Computed values

* CdSe (P63mc), I1 stacking fault on (0001): HSE06 on r2SCAN geometries (remark: not checked against measurements) planar fault energy 0.3 mJ/m²
* HfSiO4 (I41/amd), vacancy of O next to interstitial H, charge 0, spin 1/2, about Cs symmetry, nucleus: Si with 4 O at 1.62 to 1.63 Å, 3.6 Å from the atom with the most spin: r2SCAN on HSE06 geometries (remark: this charge is never the stable one) Voronoi spin population of the atom 0.010 electrons
* the gas-phase dissociative electron attachment e⁻ + Ge(SMe)4 → Ge(SMe)3⁻ + SMe: r2SCAN-D4//ωB97X-D3(BJ) (remark: not checked against measurements) reaction threshold energy from thermochemistry at 0 K 0.41 eV
* the gas-phase ion-pair formation e⁻ + Rh(thd)(CO) → Rh(thd)⁻ + CO⁺ + e⁻, thd: 2,2,6,6-tetramethyl-3,5-heptanedionato: r2SCAN-D4//ωB97X-D3(BJ) (remark: not checked against measurements; a ground state's spin is unsure) reaction threshold energy from thermochemistry at 0 K 15.71 eV
* otherwise hydrogen-covered (000-1) face of 4H-SiC with bilayer steps, reaction SiH2(g) → SiH2* (addition to dangling bonds; one Si atom bonds to the bare site) at a bare Si atom at a step's edge, co-adsorbed H on an adjacent Si, slab supercell with 2.62 nm² surface area per side: ωB97M-V//r2SCAN+rVV10 with a CCSD(T) cluster correction (remark: not checked against measurements; a structure isn't fully relaxed) ΔE_rxn from the separated reactants to the product -2.55 eV
* gas-phase ion-pair formation e⁻ + SnHMe3 → SnMe3⁺ + H⁻ + e⁻: ωB97M-V//ωB97X-D3(BJ) (remark: not checked against measurements) reaction threshold energy from thermochemistry at 0 K 8.79 eV
* two H sitting in one O vacancy of amorphous In-Ga-Zn oxide having In:Ga:Zn = 2:1:3: HISS (remark: a learned potential made the glass; not checked against measurements) spread (1σ) over sites in the smallest single-hop diffusion barrier of H among the cations, charge state 0 0.66 eV
* Al(CH3)ClF adsorbed on Al-terminated γ-TiAl(110): r2SCAN+rVV10//rev-vdW-DF2 (remark: the same calculation in rev-vdW-DF2 missed its lab check; the slab's lower magnetic state isn't used) adsorption energy, with more negative values meaning stronger binding -2.02 eV, reaction energy of formation from solid aluminum and the gases CH4, HCl, HF and H2 -3.81 eV
* pristine Ru(0001), surface Ru atom (bonded to 9 Ru, and to P of the adsorbate; 0.1 Å above the adsorbate-free surface's top heavy atom) beside intact adsorbed PH3, adsorbed at an areal density of 0.99/nm²: r2SCAN+rVV10 (remark: at best metastable, as a reacted form is lower) shortest Ru-Ru bond distance 2.65 Å, max. Ru-Ru bond distance 2.72 Å, distance from surface Ru to the bonded P atom of the adsorbate 2.28 Å
* polar Pca2₁ phase of HfO2 with 12.5 cat.% Te, zero stress, one Hf28Te4O64 special quasirandom structure (SQS): r²SCAN (remark: not checked against measurements) polycrystalline bulk modulus in the Hill approximation 203 GPa, modulus of rigidity (Hill average) 105 GPa
* wurtzite Al0.83Sc0.17N doped with 12.5% In on the cation sites, zero stress, one Al34Sc8In6N48 special quasirandom structure (SQS): HSE06 vL along c at constant D 8.87 km/s
* N_O in amorphous In-Ga-Zn-O (In:Ga:Zn = 4:2:3), mean of the values at the individual sites: HSE06 (relaxed in HSE06) (remark: a learned potential made the glass; not checked against measurements, and a related check on crystals missed) reaction energy ΔE for V_O (charge 0) + ½N2 → filled site (charge -1) with EF at the conduction band minimum (negative if favourable) 0.44 eV
* gas-phase dissociative ionization e⁻ + HfCl3(OMe) → HfCl2(OMe)⁺ + Cl + 2 e⁻: PBE0-D3(BJ)//ωB97X-D3(BJ) (remark: not checked against measurements) reaction threshold energy from thermochemistry at 0 K 12.34 eV
* lanthanum nickel phosphide LaNi5P3 (Cmcm, No. 63), r²SCAN geometry, a < c < b setting: HSE06 ⟨vF⟩ 3.68 ×10⁵ m/s
* scandium monosilicide (Cmcm, No. 63), paired Sc and Si vacancies: PBEsol (remark: the same calculation in r2SCAN missed its lab check on diffusion in compounds) effective defect formation energy in the stoichiometric compound at 300 °C 3.72 eV
* amorphous ternary oxide containing indium and gallium in a mole ratio of 1 to 1, O atom (bonded to 2 In and 1 Ga; 3.31 Å from the defect) at an O vacancy (charge +2; the missing O was bonded to 1 In and 2 Ga; nearest metals Ga at 1.7 Å, Ga at 1.8 Å, In at 2.1 Å, Ga at 3.0 Å and Ga at 3.2 Å): r²SCAN (remark: not checked against measurements; a learned potential made the glass; without the cell's charged background, about 0.2 eV higher per unit of positive charge; with the core hole its sign may differ) initial-state O 1s core-level shift (CLS) from the mean O binding energy in the defect-free film -0.55 eV, O 1s BE shift (initial state only, same atom, defective minus pristine) -0.43 eV
* bixbyite indium oxide (Ia-3, No. 206), S dopant on an O site, total spin moment of 0 μB in the +6 charge state and 1 μB in the +5 charge state: DD-r2SCAN (remark: it has rearranged away from the named sites; the same atoms are lower as another defect; a lower electronic state was found; one charge is never the lowest (negative U); an unsure charge correction; one vibration describes it poorly; the host also self-traps holes; from an extrapolated curve; such barriers missed their lab check, and real ones can be far lower) non-radiative hole-capture barrier by Marcus theory, starting from charge state +5 0.10 eV
* gas-phase reaction Rh(thd)(CO)2 → Rh(CO)2 + thd, thd: 2,2,6,6-tetramethyl-3,5-heptanedionato: PBE0-D3(BJ) (remark: not checked against measurements) BDE at 298 K 406.2 kJ/mol, reaction entropy at 298 K and 1 bar 242 J/(mol K)
* the gas-phase dissociation HfOCl2 → HfCl2 + O: ωB97M-V//ωB97X-D3(BJ) (remark: not checked against measurements) bond dissociation energy D_0 7.08 eV
* amorphous In-Ga-Zn oxide (In:Ga:Zn = 1:1:4), Ga atom (neighbours O at 1.84, 1.84 and 1.87 Å; H at 1.61 Å; nearest metal Zn at 3.19 Å; 1.61 Å from the defect) at an O vacancy holding two H (charge 0; as two H on metals; the missing O was bonded to 2 Ga and 1 Zn; nearest metals Zn at 1.9 Å, Ga at 1.9 Å, Ga at 2.1 Å, Ga at 3.0 Å and Ga at 3.1 Å): r²SCAN (remark: not checked against measurements; a learned potential made the glass; includes a lasting rearrangement of the glass; with the core hole its sign may differ) initial-state Ga 1s core-level shift (CLS) from the mean Ga binding energy in the defect-free film 0.02 eV, Ga 1s BE shift (initial state only, same atom, defective minus pristine) 0.29 eV
* gaseous AlH(NH2)2, name: diamidohydridoaluminium: r2SCAN-D4//ωB97X-D3(BJ) (remark: this method's mean absolute error is over its lab check's limit) vertical IP 8.89 eV
* a-Ga2O3, Ga atom (neighbours O at 1.90, 1.94, 1.95, 1.97, 1.99 and 2.21 Å; nearest metal Ga at 2.94 Å; 4.88 Å from the defect) at an O vacancy (charge +1; the missing O was bonded to 3 Ga; nearest metals Ga at 1.9 Å, Ga at 2.0 Å, Ga at 2.2 Å, Ga at 3.1 Å and Ga at 3.3 Å): LAK on r2SCAN geometries (remark: not checked against measurements; a learned potential made the glass; the isotropic part lacks core polarization; this form is never the stable one in HSE06) Fermi contact term of the ⁶⁹Ga nucleus 49.8 MHz, ⁶⁹Ga hyperfine tensor eigenvalue closest to zero 47.8 MHz, gallium-69 principal hyperfine parameter A of intermediate magnitude 48.2 MHz, ⁶⁹Ga hyperfine tensor eigenvalue of greatest magnitude 53.5 MHz
* monolayer of GeS isostructural with SnS, ε_biaxial = +1%, optimised from a polar initial guess: r²SCAN (remark: not checked against measurements) 2D stress in the armchair direction (tensile positive) 0.31 N/m, zigzag 2D stress σ_zig (positive = tensile) 0.66 N/m
* perovskite SrTiO3 with 1 In for Ti and 1 Ta for Ti in 8 formula units, lowest arrangement found, stress-free, space group P1, pseudocubic axes a ≤ b ≤ c: PBEsol on r2SCAN+rVV10 geometries (remark: not checked against measurements; functionals give different space groups) average tantalum Born charge along a 7.95 e, mean Born charge of tantalum in the b direction 7.96 e, mean Ta Born charge Z* parallel to the c axis 6.40 e, average indium Born charge along a 4.11 e, mean Born charge of indium in the b direction 4.11 e, mean In Born charge Z* parallel to the c axis 3.96 e
* germanium, complex formed by F in an interstitial position and F in an interstitial position, at the measured lattice, charge 0, atom: F with 2 Ge at 1.94 to 2.15 Å and 1 F at 2.31 Å, part of the defect: PBEsol ΔSCF on r2SCAN geometries (remark: such values missed their lab check, which had only other elements; one k-point can split like atoms by about 0.3 eV) F 1s BE shift referenced to the F_i defect with charge -1 2.06 eV
* reaction Al(Cp)* → Al* + (Cp)* on Al-terminated θ-CuAl2(001): harmonic transition-state theory on optB88-vdW//rev-vdW-DF2 (remark: the same calculation in rev-vdW-DF2 missed its lab check on barriers; no saddle was found on the path) log10(kf/s⁻¹) at 200 °C 6.3, log10(kf/s⁻¹) at 300 °C 7.4, log10(kf/s⁻¹) at 400 °C 8.1, log10 of the backward rate constant in site⁻¹ s⁻¹ at 300 °C and unit coverages 4.2, log10 of the reactive sticking coefficient at 300 °C 0.0
* zinc-blende Ge0.5Si0.5 (F-43m, No. 216), Ni dopant on a Ge site: HSE06 (remark: a further charge may be stable; a charge may not be stable; this method missed its lab check) lowest stable net charge -2 e
* NiAl (Pm-3m), free-standing 0.43 nm thick (100) film, 3 atomic layers, both faces Al-terminated: r²SCAN (remark: this method missed its lab check on elements' work functions) electron work function 4.13 eV
* CHCC(ads) on W(110): optB88-vdW//rev-vdW-DF2 (remark: the same calculation in rev-vdW-DF2 missed its lab check) formation energy referenced to gas-phase CH4 and H2 2.59 eV
* CuAu-I ordered InGaAs2 (P-4m2), interstitial H, an ordered alloy, in its lowest form at each charge: r²SCAN (remark: not checked against measurements) Ω_rel for q = +1 with EF at the valence-band maximum 14.8 Å³, relaxation volume for q = +1, EF at the CBM 30.2 Å³, sensitivity of the defect formation energy to biaxial tensile strain in the (001) plane, charge state +1, electron chemical potential at the VBM -107 meV/%, strain coefficient of the formation energy (tension positive) for uniaxial loading along [100] of the tetragonal cell with free lateral relaxation, most negative or least positive over orientations, charge +1, Fermi level at EV -72 meV/%, formation energy change per unit tensile strain under uniaxial stress along [100] (tetragonal axes), highest value over orientations, q = +1, EF at the valence band maximum -33 meV/%
* amorphous ternary oxide containing indium and gallium in a mole ratio of 2 to 1, In atom (bonded to 6 O; 2.78 Å from the defect) at interstitial H (charge -1; as a hydroxyl; nearest metals In at 2.4 Å, In at 2.6 Å, In at 2.7 Å, In at 2.8 Å and Ga at 3.1 Å): LAK on r2SCAN geometries (remark: such values missed their lab check, which had only other elements; a learned potential made the glass; metals trap two of the electrons, and in HSE06 such forms are almost never as stable as charge +1) ¹¹⁵In quadrupolar coupling constant C_Q 226 MHz
* C54 TiSi2(001) with 7.6 N atoms per nm², deposited at random and annealed, mean of 2 samples, 157 Å² surface cell, with a the shortest axis and c the longest: r²SCAN (remark: not checked against measurements; the bare face reconstructs in this cell) fraction of reflected electrons with conserved in-plane wavevector 0.28, interband reflection probability of electrons 0.57